Calculated properties

tetragonal Cu2MgGeTe4(101) slab (No. 121), top layer half a layer of Mg, then Te, from the bulk band edges / HSE06 / ionisation energy: 5.53 eV
tetragonal Nb2Ir2InSb(110) slab (No. 122), top layer Nb2Ir2InSb, then Nb2Ir2InSb, from the bulk band edges / HSE06 / ionisation energy: 4.49 eV
Cs3SmP2S8 (P21/c), (101) surface, ending in Cs (out of CsS) over half a plane of S, S, S (out of CsS), CsS, 2 P (out of CsP2S), CsS (out of CsP2S), Sm, 2 S, Cs (out of CsS), 2 S, half a plane of S, S, S (out of CsS) and 2 S, from the bulk band edges / HSE06 (remark: 4f levels left out) / ionisation energy: 5.00 eV
Cs3PuO4(OH)2·3H2O (C2/c), (111) surface, ending in H (out of OH) over O (out of OH), H (out of OH), CsH, H, O (out of OH) and H, from the bulk band edges / r2SCAN / ionisation energy: 4.74 eV
orthorhombic (pentafluorophenyl)silver(I) (AgC6F5) (No. 63), (110) slab, top layer F, then F, C, CF and C, from the bulk band edges / HSE06 / ionisation energy: 7.17 eV
monoclinic BaHf2O5(010) slab (No. 12), top layer BaHf2O5, then BaHf2O5, from the bulk band edges / r2SCAN / ionisation energy: 5.15 eV
tetragonal Cu4TiTe4(112) slab (No. 121), top layer Cu, then 2 Cu, Cu and 4 Te, from the bulk band edges / HSE06 / ionisation energy: 5.55 eV
half-Heusler TaCoSn(311) slab (No. 216), top layer half a layer of Sn, then Co, from the bulk band edges / HSE06 / ionisation energy: 5.38 eV
NdPO4 (P6222), (10-10) surface, ending in 2 O over 2 O and Nd2P2, from the bulk band edges / r2SCAN (remark: 4f levels left out) / ionisation energy: 7.79 eV
orthorhombic CoCl2·H2O(010) slab (No. 33), top layer H, then O, from the bulk band edges / r2SCAN+U+rVV10 / ionisation energy: 6.83 eV
orthorhombic BaSr3O4(130) slab (No. 65), top layer half a layer of BaSr, then O, from the bulk band edges / r2SCAN / ionisation energy: 2.82 eV
C4H14Br4N2Pb (P-1), (-111) surface, ending in Br over HBr, 4 H, H2Br, H, C, HBr, N and C2NH3, from the bulk band edges / r2SCAN+rVV10 / ionisation energy: 6.08 eV